Computed values

* Si-O bond breaking by H3PO4(aq) in SiO2 modeled as a Si(OH)2F-OSi(OH)3 cluster, plus 3 explicit H2O, etchant conc. 1 M, proceeding associatively: LC-ωPBE-D3(BJ)/SMD//B3LYP-D4 (remark: this method missed its lab check) ΔG_RC relative to isolated reactants (T = 25 °C) 4.5 kJ mol⁻¹, G_rel of the 1st intermediate (adduct, T = 25 °C, referenced to separated reactants) 18.4 kJ mol⁻¹
* NH3-facilitated water attack on cluster-modeled SiGe (GeH3-SiH3) with Ge-Si bond rupture in an aqueous medium, direct reaction in 1 M etchant without forming an adduct, 3 extra explicit solvent waters: r2SCAN-D4/SMD//B3LYP-D4 (remark: this method missed its lab check) ΔG_RC relative to isolated reactants (T = 25 °C) 29.2 kJ mol⁻¹, ΔG of the intermediate vs. separated reactants (bond broken, new group bound to the center, 25 °C) 132.0 kJ mol⁻¹, Gibbs energy ΔG of transition state 2 (transfer of hydrogen) relative to the infinitely separated reactants at 25 °C 128.1 kJ mol⁻¹, relative free energy of the product complex (PC) at 25 °C, with the sum of the isolated reactants set to zero 27.8 kJ mol⁻¹
* OH⁻-induced Si–H bond rupture in SiH(SiH3)(OH)-H (a molecular model of silicon) in aqueous media, plus 3 explicit H2O, etchant conc. 1 M, proceeding associatively: PBE0-D3(BJ)/SMD//B3LYP-D4 (remark: this method missed its lab check) ΔG_RC relative to isolated reactants (T = 25 °C) -13.5 kJ mol⁻¹, Gibbs free energy of the first transition state (Si-O bond formation) relative to the separated reactants at 25 °C 40.1 kJ mol⁻¹, G_rel of the 1st intermediate (adduct, T = 25 °C, referenced to separated reactants) 18.1 kJ mol⁻¹, ΔG‡(TS2) with respect to the separated reactants for Si–H bond scission at 25 °C 35.3 kJ mol⁻¹, relative free energy of the bond-cleaved second intermediate bearing a new group on its center (25 °C, sum of isolated reactants set to zero) 8.5 kJ mol⁻¹, relative free energy of the product complex (PC) at 25 °C, with the sum of the isolated reactants set to zero -78.0 kJ mol⁻¹
* aqueous cleavage of the Si-Si bond of Si(OH)F-Si on an edge of a ten-atom silicon cage capped with H, as on a (100) face (a cluster model of silicon), by F⁻ with NH4⁺, 3 additional explicit water molecules, 1 M preassociated etchant, associative pathway: r2SCAN-D4/SMD//B3LYP-D4 (remark: this method missed its lab check) ΔG_RC relative to isolated reactants (T = 25 °C) 10.3 kJ mol⁻¹, G_rel of the 1st intermediate (adduct, T = 25 °C, referenced to separated reactants) 3.7 kJ mol⁻¹, ΔG‡ of TS2 (Si–Si scission, 25 °C) measured from the separated reactants 29.9 kJ mol⁻¹, relative free energy of the bond-cleaved second intermediate bearing a new group on its center (25 °C, sum of isolated reactants set to zero) 17.4 kJ mol⁻¹, TS3 free energy referenced to the free reactants (H transfer, 25 °C) 10.5 kJ mol⁻¹, relative free energy of the product complex (PC) at 25 °C, with the sum of the isolated reactants set to zero -71.9 kJ mol⁻¹